Simulation summary

Compound; Symmetry; Method; Remark; Result; experiment
InTiIrO₅; Pna2₁; r2SCAN+U; -; total magnetic moment per atom 0.00 Bohr magnetons per atom; -
baddeleyite-type titania; P2₁/c; r²SCAN; -; formation energy from the elements -3.29 eV atom⁻¹; TiO2 (phase not stated): formation enthalpy = -944.7 kJ/mol (298 K)
CsTaS₄; Cm; r²SCAN; -; formation energy from the elements -1.09 eV atom⁻¹; -
Li₄CoFeS₄; Cm; r²SCAN; -; computed minimum direct energy gap 0.67 eV; -
Mg2Ta2O5; C2/m; r²SCAN; -; atomic volume 11.0 Å^3/atom; -
CdZn2TeSe2; Cc; HSE; -; computed minimum direct energy gap 1.94 eV; -
CaMg₂Be₆Al₃N₉; P6₃; r²SCAN; -; "ρ_calc 3.13 g/cm3; E_hull (compound itself excluded from the hull) 82 meV/atom; cohesive energy 5.18 eV atom⁻¹"; -
CrSeI; Pmmn; r2SCAN+rVV10; -; "ρ_calc 5.21 g/cm3; E_hull (compound itself excluded from the hull) 5 meV/atom; cohesive energy 3.38 eV atom⁻¹"; -
manganese(II) phosphide; P3̄m1; r²SCAN; -; "ρ_calc 4.65 g/cm3; E_hull (compound itself excluded from the hull) 25 meV/atom; cohesive energy 3.82 eV atom⁻¹; total DOS at the Fermi energy 0.14 per eV per atom"; Mn3P2 (phase not stated): density = 5.12 g/cm³ (291 K)
zinc thiogallate; R3m; HSE; -; computed minimum direct energy gap 0.81 eV; -
SrCo2GeO6; P21/c; r2SCAN+U; -; "maximum local magnetic moment 2.87 Bohr magnetons; volume magnetization μ0M 0.00 T; lowest energy among non-FM spin configurations, referenced to FM -213 meV per magnetic atom"; -
Sr2CoPdO4; I4/mmm; r2SCAN+U; -; total magnetic moment per atom 0.00 Bohr magnetons per atom; -
Cu₃O₄; P1̄; r²SCAN; -; "ρ_calc 5.28 g/cm3; E_hull (compound itself excluded from the hull) 69 meV/atom; cohesive energy 3.89 eV atom⁻¹; total DOS at the Fermi energy 0.21 per eV per atom"; -
Al₃OF₇; C2; G₀W₀@r2SCAN; -; "min. Eg^dir (G0W0, r2SCAN start) 10.68 eV; energy difference between the lowest direct and fundamental quasiparticle gaps (G₀W₀, r²SCAN starting point) 0.03 eV"; -
Hf₃S₅; P2₁; r2SCAN+rVV10; -; atomic volume 20.7 Å^3/atom; -
Cr₂SiSe₅; P1̄; r2SCAN+rVV10; -; "ρ_calc 4.71 g/cm3; cohesive energy 3.90 eV atom⁻¹"; -
Li₆LaAs₃(101̄7) slab; R3̄m; r²SCAN; -; E_surf 0.69 J/m^2; -
ZrCr2; I41/amd; r²SCAN; -; computed energy gap 0.00 eV; -
La₂Rh₃C₂; Cmmm; r²SCAN; -; formation energy from the elements -0.40 eV atom⁻¹; -
MoAu3P2; P4/mmm; r2SCAN+rVV10; -; "ρ_calc 13.17 g/cm3; E_hull (compound itself excluded from the hull) 296 meV/atom; cohesive energy 4.08 eV atom⁻¹; total DOS at the Fermi energy 0.37 per eV per atom"; -
ordered Mg₀.₈Hg₀.₂O; R3̄m; r2SCAN+rVV10; -; total magnetic moment per atom 0.00 Bohr magnetons per atom; -
YOsO4; P2/c; HSE; -; computed minimum direct energy gap 2.60 eV; -
Co₆BeSi₁₂; C2/m; r²SCAN; -; "shear elastic modulus 70 GPa; Young's modulus (Y) 189 GPa"; -
Co₃Ni; Pm3̄n; r²SCAN; -; total magnetic moment per atom 1.53 Bohr magnetons per atom; -
La₂AlWN₅; Imm2; r²SCAN; -; formation energy from the elements -1.28 eV atom⁻¹; -
magnesium selenide; I4̄3d; r²SCAN; -; formation energy from the elements -1.34 eV atom⁻¹; MgSe (phase not stated): formation enthalpy = -65.2 kcal/mol, or -1.41 eV/atom (298 K)
Fe₃Rh(3 3 1) slab; Fm3̄m; r²SCAN; -; E_surf 2.53 J/m^2; -
Fe₇Ta₃O₁₈(0001) slab; P312; r²SCAN; may be polar; E_surf 0.69 J/m^2; -
TiTaFe₂; Fm3̄m; r²SCAN; -; "maximum local magnetic moment 1.40 Bohr magnetons; volume magnetization μ0M 0.22 T; magnitude of the spin polarization at the Fermi level 59 %"; -
CrZn₃P₄; P2₁/c; r2SCAN+rVV10; -; "maximum local magnetic moment 2.47 Bohr magnetons; volume magnetization μ0M 0.00 T; magnitude of the spin polarization at the Fermi level 0.00 %; lowest energy among non-FM spin configurations, referenced to FM -126 meV per magnetic atom"; -
CoAlO₃; R3̄; r2SCANh; -; atomic volume 8.4 Å^3/atom; -
BaSb₂Te₄(1 1 0) slab; P2₁/c; r²SCAN; -; E_surf 0.24 J/m^2; -